Simulation summary

(10-14) MnCl2 surface, reaction Mn(dmpe)* + 2 Cl* → Mn vacancy + MnCl2(dmpe)(g) (dmpe = 1,2-bis(dimethylphosphino)ethane) at a top Mn atom (originally bonded to 5 Cl), A = 1.58 nm² per surface cell by RPBE//r2SCAN+rVV10 (remark: not checked against measurements) -> desorption energy of the volatile etch product 0.45 eV
ferroelectric Pca2_1 ZrO2(111) film sandwiched between Ru(0001) electrodes under short-circuit conditions, 6 cation planes thick, hcp Ru strained to fit the film, abrupt single-domain model, polarization counted from cubic fluorite, with 1/2 O added and 1/2 H added for each outermost cation at its top interface, polarized toward the top interface by LDA on r2SCAN+rVV10 geometries (remark: not checked against measurements) -> electron barrier shift ΔΦ_e at the upper interface (nonstoichiometric minus stoichiometric) 0.41 eV
rock salt AlN with In on 4.17% of the cation sites and Lu on 4.17% of the cation sites, stress-free, one quasi-random Al44In2Lu2N48 cell by DFT-PBEsol (remark: the same calculation in r2SCAN+rVV10 missed its lab check) -> total energy relative to the wurtzite structure 261.1 meV per formula unit
Pca2_1 Hf0.5Zr0.5O2(111) ferroelectric capacitor with Ir(111) electrodes under short-circuit boundary conditions, 6 cation planes thick, ordered alloy, fcc Ir strained to fit the film, abrupt single-domain model, polarization counted from cubic fluorite, with 1/2 O removed and 1/2 N added for each outermost cation at its top interface, polarized away from the top interface, planes counted from the interface that the polarization points away from by r2SCAN+rVV10 (remark: not checked against measurements) -> layer-resolved out-of-plane cation–anion polar shift (cation layer 2) 0.17 angstrom, layer-resolved out-of-plane cation–anion polar shift (cation layer 3) 0.18 angstrom, layer-resolved out-of-plane cation–anion polar shift (cation layer 4) 0.18 angstrom, layer-resolved out-of-plane cation–anion polar shift (cation layer 5) 0.18 angstrom, layer-resolved out-of-plane cation–anion polar shift (cation layer 6) 0.24 angstrom
the aqueous equilibrium [RuO(OH)4] + C2H4O2 ⇌ [RuO2(C2H3O2)(OH)(H2O)] + H2O, ligand, in any protonation state: acetate by ωB97M-V/C-PCM//B3LYP-D4 with no outer waters (remark: not checked against measurements, and ωB97M-V/SMD's mean absolute error on binding constants is 9.3 log units) -> base-10 logarithm of the equilibrium constant at 25 °C -4.6
IrO2 (P42/mnm), bismuth dopant on an iridium site, rich limits set by the pure elements or spontaneous vacancies, ignoring other compounds by PBEsol on r2SCAN geometries (remark: not checked against measurements) -> heat of solution of bulk bismuth at the Ir-rich limit 0.82 eV, heat of solution of bulk bismuth at the O-rich limit -1.84 eV
AlP (F-43m) with Zn on 1.56% of the Al sites (3.8×10²⁰ cm⁻³), periodic array of neutral dopants, at the undoped r2SCAN lattice, no spin-orbit coupling by TASK on r2SCAN geometries (remark: not checked against measurements) -> ΔE on doping of the lowest split VBM level -0.232 eV, VBM spectral weight (lowest split component) 18 %, valence band edge shift due to doping (second split component from the bottom) 0.104 eV, spectral weight in the next-to-lowest level arising from valence band edge splitting 81 %
[NiF(H2O)5]²⁺ complex in water, doublet state, octahedral geometry by ωB97M-V/SMD//B3LYP-D4 with no outer waters -> HOMO energy level (E_HOMO) -12.024 eV, lowest virtual orbital energy ε_L (possibly a diffuse state) -3.520 eV, implicit solvation energy -983.7 kJ/mol, molecular dipole moment referenced to the center of mass 5.82 D